DFT results

Calculations on Ta0.57Bi0.22Hf0.21O2.17 glass with r2SCAN meta-GGA (remark: a learned potential made the glass) yield a total dielectric constant (electronic + ionic) of 24.697. Calculations on amorphous Ga11Sb7Se82 with r2SCAN meta-GGA yield a total dielectric constant (electronic + ionic) of 13.123. Calculations on As0.15Sb0.19Se0.66 glass with r2SCAN meta-GGA yield a total dielectric constant (electronic + ionic) of 15.860. With r2SCAN meta-GGA, we obtain for As0.19Te0.34Se0.47 glass a total dielectric constant (electronic + ionic) of 13.280. With r2SCAN meta-GGA, we obtain for As0.24Te0.76 glass a total dielectric constant (electronic + ionic) of 24.158. Calculations on Sb0.15Te0.85 glass with r2SCAN meta-GGA yield a total dielectric constant (electronic + ionic) of 35.689. Calculations on Ga0.12Te0.14Se0.74 glass with r2SCAN meta-GGA yield a total dielectric constant (electronic + ionic) of 13.650. Calculations on Sb0.24Te0.46Se0.3 glass with r2SCAN meta-GGA yield a total dielectric constant (electronic + ionic) of 29.287.